{"formula": "D019 WCo3", "case": "(0001)-plane biaxial strain: -3%", "xc": "LDA", "magnetic moment per atom [Bohr magnetons per atom]": 0.01}
{"formula": "RbCdSbBr3Cl3", "sg": "P1", "xc": "r2SCAN", "maximum zone-centre phonon frequency ω_max of the modelled cell [1/cm]": 228.0, "excess enthalpy over a mechanical mixture of P312 RbCdSbCl6 and P312 RbCdSbBr6 [meV/atom]": -1.048}